Calculated properties

Calculations on a C atom (in C4H10In; bonded to 2 H, C and In; one of 2 alike) of reacted InEt3 (split into C4H10In (on O) and C2H5 (on In)) on bare a-InGaZnO$_4$ surface (coverage 0.86 per nm²) with HSE06 ΔSCF on r²SCAN+rVV10 geometries (remark: not checked against measurements; one small patch, and a learned potential made the glass; other products may be lower) yield a core-level C 1s binding-energy shift (relative to C bonded to 2 H, C and In in gaseous InEt3) of 0.43 eV.
Calculations on gaseous SiH3(OAc) (name: (acetato)silane) with ωB97X-D3(BJ) yield a centre-to-ligand Si–H distance of 1.478 Å, a shortest Si–O bond length (central atom to ligand) of 1.696 Å, a max. central atom-ligand distance d(Si-O) of 2.773 Å, a narrowest H–Si–H angle of 110 °, a max. bond angle H-Si-H of 112 ° and a minimum H-Si-O angle of 82 °.
Calculations on monoclinic (P21/c) Hf0.5Zr0.5O2 with Mn on 6.25% of the cation sites and compensating vacancies on 3.12% of the O sites (stress-free, one quasi-random Hf15Zr15Mn2O62 cell) with HSE06 on r²SCAN+rVV10 geometries (remark: not checked against measurements) yield a computed band-gap energy (counting any defect levels) of 3.81 eV.
Calculations on a Zr atom (bonded to 6 O at 2.05 to 2.46 Å; 2.1 Å from the defect's centre; 3.6 Å into the orthorhombic Hf0.5Zr0.5O2 from the interface) at an O vacancy (charge -2; 1.8 Å into the orthorhombic Hf0.5Zr0.5O2 from the interface) in a stack of orthorhombic Hf0.5Zr0.5O2(100) on amorphous SiO2 with HSE06 ΔSCF (remark: atoms' shifts narrowly missed their lab check; one small model of the interface; the alloy is an ordered stand-in) yield a Zr 3d binding energy shift with respect to the same atom without the defect of -2.64 eV.
With PBEsol, we obtain for wz-Al$_{0.75}$Sc$_{0.25}$N with Hf and compensating vacancies on 12.5% and 4.17% of the cation lattice sites, respectively (stress-free, one quasi-random Al28Sc12Hf6N48 cell) a static dielectric constant perpendicular to c at fixed strain of 10.53 and an ε$_{33}$^S (static) of 18.93.
Calculations on wz-GaN with a cation-site Sc concentration of 16.7% ((0001) film at -1% biaxial strain, one quasi-random Ga40Sc8N48 cell, single domain) with PBEsol (remark: not checked against measurements) yield an elastic stiffness constant C$_{11}$ of 313 GPa, an elastic stiffness constant C$_{12}$ of 144 GPa, an elastic stiffness constant C$_{13}$ of 115 GPa, an elastic stiffness constant C$_{33}$ of 316 GPa and an elastic stiffness constant C$_{44}$ of 76 GPa.
With LAK ΔSCF on r²SCAN geometries, we obtain for an In atom (neighbours O at 2.10, 2.14, 2.15 and 2.18 Å; H at 1.98 Å; nearest metal Ga at 3.21 Å; 1.98 Å from the defect) at interstitial H (charge -1; as H on metal; nearest metals In at 2.0 Å, Ga at 2.1 Å, In at 2.2 Å, Ga at 2.6 Å and Ga at 3.0 Å) in amorphous In-Ga-Zn oxide (In:Ga:Zn = 2:2:1) (remark: not checked against measurements; a learned potential made the glass; usually not the lowest form at this charge; without the cell's charged background, about 0.2 eV higher per unit of positive charge) a core-electron binding energy shift ΔCEBE of In 3d from the In mean in the defect-free film of -0.21 eV.
With PBEsol, we obtain for Ge in an interstitial position in zinc blende InP (space group F$\bar{4}$3m, #216) (in the lowest form on its migration path) (remark: the same calculation in r2SCAN missed its lab check) a principal value of the isotropic elastic dipole tensor, P, for q = +2 and E$_F$ = E$_{VBM}$ (positive = expansive) of 10.3 eV.
Calculations on CH$_3$CH* + O* -> CH$_2$CH* + OH* on Mo (111) with harmonic transition-state theory on rev-vdW-DF2 (remark: this method missed its lab check on barriers) yield a base-10 logarithm of the per-site forward rate constant in s⁻¹ at 200 °C and unit coverages of 3.0, a base-10 logarithm of the per-site forward rate constant in s⁻¹ at 300 °C and unit coverages of 4.5, a base-10 logarithm of the per-site forward rate constant in s⁻¹ at 400 °C and unit coverages of 5.6 and a lg(k$_{rev}$/s⁻¹) at 300 °C, site-normalised, unit coverages of 6.8.
Calculations on the etch step (*Si)3Si• + SF4(g) → (*Si)3SiF + SF3(g) (the dangling bond taking F from SF4) on Si(111) terminated with one F per outermost Si atom (1.15 nm² cell) with transition-state theory on HSE06-D3(BJ)//r²SCAN+rVV10 with a CCSD(T) cluster correction (remark: this method missed its lab check on barriers; semilocal DFT tends to lower or remove radicals' barriers) yield a log10 of the rate per empty site in s⁻¹ for gas-phase reactant at 1 Torr crossing the barrier at 25 °C of -1.0, a log10 of the rate per empty site in s⁻¹ for gas-phase reactant at 1 Torr crossing the barrier at 250 °C of 0.3, a log10 of the rate per empty site in s⁻¹ for gas-phase reactant at 1 Torr crossing the barrier at 600 °C of 1.2, a base-10 logarithm of the forward rate constant in s⁻¹ at 25 °C, with the adsorbed state as the initial state of 6.2, a base-10 logarithm of the forward rate constant in s⁻¹ at 250 °C, with the adsorbed state as the initial state of 9.0 and a base-10 logarithm of the forward rate constant in s⁻¹ at 600 °C, with the adsorbed state as the initial state of 10.6.
With HSEsol, we obtain for Al-site Y in α-Al$_2$O$_3$ (in its lowest form at each charge) (remark: not checked against measurements) a donor level (+/0) above E$_v$ of 0.37 eV, a pressure coefficient of ε(+1/0) − E$_V$ of -6 meV/GPa and a pressure coefficient of the depth of the (+1/0) charge transition level below the conduction band edge of 55 meV/GPa.
With HISS, we obtain for amorphous indium gallium oxide (In:Ga = 1:2 in atomic ratio) with interstitial oxygen (at a site where it rests at charge 0 as a peroxide ion, with O bonded to Ga at 2.01 Å, Ga at 2.10 Å, In at 2.45 Å, and O bonded to Ga at 1.94 Å, In at 2.33 Å, Fermi level at the conduction band minimum, against ½O2) (remark: a learned potential made the glass; not checked against measurements, and a related check on crystals missed; one site in one model) an energy required to form the defect in charge state 0 of 0.81 eV and an energy required to form the defect in charge state -2 of -2.38 eV.